LAK run on C substituting for N in a TiN(001)/monoclinic HfO2(010)/TiN(001) stack carrying 7.5 extra O atoms per nm², in the electrode's outer plane at interface 1, at a site bonded to 5 Ti, 9.4×10¹³ per cm² (remark: one site in one model; not checked against measurements) finished: defect formation energy with E_F fixed at the electrode's Fermi level and graphite and N2 molecules as reservoirs = 2.49 eV